Simulation summary

* inverse spinel In$_{2}$MgO$_{4}$ (Imma, #74): r2SCAN meta-GGA avg. Bader vol. (Mg) 4.7 Å3, avg. Bader vol. (In) 13.0 Å3, avg. Bader vol. (O) 14.3 Å3
* Y$_{4}$CaSi$_{3}$O$_{13}$ (P6$_{3}$, #173): r2SCAN meta-GGA avg. Bader vol. (Ca) 11.4 Å3, avg. Bader vol. (Y) 12.5 Å3, avg. Bader vol. (Si) 2.7 Å3, avg. Bader vol. (O) 14.4 Å3
* Pd17In4Se4 (I4/m): r2SCAN meta-GGA avg. Bader vol. (Pd) 16.3 Å3, avg. Bader vol. (In) 14.9 Å3, avg. Bader vol. (Se) 20.6 Å3
* Fe$_{3}$NaO$_{5}$ (Pnnm, #58): r²SCAN+U avg. Bader vol. (Na) 7.9 Å3, avg. Bader vol. (Fe) 8.1 Å3, avg. Bader vol. (O) 13.0 Å3
* WMnCoO$_{6}$ (P-31c, #163): r²SCAN+U avg. Bader vol. (Co) 9.4 Å3, avg. Bader vol. (Mn) 6.6 Å3, avg. Bader vol. (W) 8.5 Å3, avg. Bader vol. (O) 11.7 Å3
* ordered Ga$_{0.875}$Al$_{0.125}$As (F-43m, #216): r2SCAN meta-GGA avg. Bader vol. (Ga) 16.7 Å3, avg. Bader vol. (Al) 7.4 Å3, avg. Bader vol. (As) 30.0 Å3
* C2H3ClOS (Pnma): r²SCAN+rVV10 avg. Bader vol. (C) 8.6 Å3, avg. Bader vol. (H) 6.2 Å3, avg. Bader vol. (O) 17.1 Å3, avg. Bader vol. (S) 25.2 Å3, avg. Bader vol. (Cl) 29.5 Å3
* Zr$_{3}$BS$_{2}$ (C2/m, #12): r2SCAN meta-GGA avg. Bader vol. (Zr) 13.8 Å3, avg. Bader vol. (B) 17.0 Å3, avg. Bader vol. (S) 22.3 Å3
* HfBaF$_{6}$ (Fm-3m, #225): r2SCAN meta-GGA avg. Bader vol. (Ba) 26.7 Å3, avg. Bader vol. (Hf) 9.8 Å3, avg. Bader vol. (F) 18.0 Å3
* YRb$_{5}$O$_{4}$ (Pmmn, #59): r²SCAN+rVV10 avg. Bader vol. (Rb) 27.4 Å3, avg. Bader vol. (Y) 16.2 Å3, avg. Bader vol. (O) 21.8 Å3
* Fe$_{5}$VNb$_{2}$B$_{2}$ (P4/mbm, #127): r2SCAN meta-GGA avg. Bader vol. (Nb) 12.6 Å3, avg. Bader vol. (V) 10.0 Å3, avg. Bader vol. (Fe) 11.7 Å3, avg. Bader vol. (B) 8.4 Å3
* AcBrClF (R3m, #160): r²SCAN+rVV10 avg. Bader vol. (Ac) 22.5 Å3, avg. Bader vol. (Br) 38.8 Å3, avg. Bader vol. (Cl) 32.1 Å3, avg. Bader vol. (F) 13.0 Å3
* Sn$_{2}$InNaBr$_{6}$ (P1, #1): r²SCAN+rVV10 avg. Bader vol. (Na) 10.1 Å3, avg. Bader vol. (In) 32.6 Å3, avg. Bader vol. (Sn) 27.9 Å3, avg. Bader vol. (Br) 39.1 Å3
* Ag$_{2}$ScCa (P4/mmm, #123): r2SCAN meta-GGA avg. Bader vol. (Ca) 15.2 Å3, avg. Bader vol. (Sc) 12.2 Å3, avg. Bader vol. (Ag) 31.0 Å3
* PuCeCl$_{6}$ (P-6, #174): r²SCAN+U avg. Bader vol. (Ce) 18.9 Å3, avg. Bader vol. (Pu) 19.3 Å3, avg. Bader vol. (Cl) 27.0 Å3
* C$_{16}$H$_{16}$ClNO$_{3}$S (P2$_{1}$, #4): r²SCAN+rVV10 avg. Bader vol. (C) 8.9 Å3, avg. Bader vol. (H) 6.6 Å3, avg. Bader vol. (O) 16.9 Å3, avg. Bader vol. (N) 10.5 Å3, avg. Bader vol. (S) 26.6 Å3, avg. Bader vol. (Cl) 30.7 Å3
* ZrCuSr$_{2}$S$_{5}$ (Cmc2$_{1}$, #36): r2SCAN meta-GGA avg. Bader vol. (Sr) 18.2 Å3, avg. Bader vol. (Cu) 12.8 Å3, avg. Bader vol. (Zr) 12.6 Å3, avg. Bader vol. (S) 27.9 Å3
* Na4ScNp3N8 (C2/m, monoclinic): r2SCAN meta-GGA avg. Bader vol. (Na) 8.8 Å3, avg. Bader vol. (Sc) 9.6 Å3, avg. Bader vol. (Np) 15.7 Å3, avg. Bader vol. (N) 16.6 Å3
* SnF$_{4}$ (I4$_{1}$/a, #88): r2SCAN meta-GGA avg. Bader vol. (Sn) 8.9 Å3, avg. Bader vol. (F) 12.5 Å3
* BaLa2F8 (P4/mmm): r2SCAN meta-GGA avg. Bader vol. (Ba) 24.7 Å3, avg. Bader vol. (La) 18.2 Å3, avg. Bader vol. (F) 16.1 Å3
* Ga$_{3}$Rh$_{2}$Ru (P-3m1, #164): r2SCAN meta-GGA avg. Bader vol. (Ru) 16.3 Å3, avg. Bader vol. (Rh) 16.2 Å3, avg. Bader vol. (Ga) 10.7 Å3
* CuTe$_{2}$ (P-3m1, #164): r²SCAN+rVV10 avg. Bader vol. (Cu) 13.5 Å3, avg. Bader vol. (Te) 28.1 Å3
* Bi$_{2}$Ti$_{4}$P (I4/mcm, #140): r2SCAN meta-GGA avg. Bader vol. (Ti) 12.2 Å3, avg. Bader vol. (Bi) 33.3 Å3, avg. Bader vol. (P) 17.8 Å3
* NiCeGe (P6$_{3}$/mmc, #194): r2SCAN meta-GGA avg. Bader vol. (Ce) 19.9 Å3, avg. Bader vol. (Ni) 16.3 Å3, avg. Bader vol. (Ge) 21.3 Å3